Calculated properties

- BaSr3Ca4Co4(PO4)8 in P1: r2SCAN+U incompressibility 82 GPa
- Ce4Sb3 in I-43d: r²SCAN incompressibility 56 GPa
- Li2V2Si2O9 in Pbcn: r2SCAN+U incompressibility 107 GPa
- Li2WO3(TeO3) in P21/c: r2SCAN+rVV10 incompressibility 59 GPa
- PaP in Fm-3m: r²SCAN incompressibility 137 GPa
- MgPd5Si in P4/mmm: r²SCAN incompressibility 155 GPa
- Nd2CuTe4 in P21: r²SCAN incompressibility 50 GPa
- CeTmRu in Pnma: r²SCAN incompressibility 62 GPa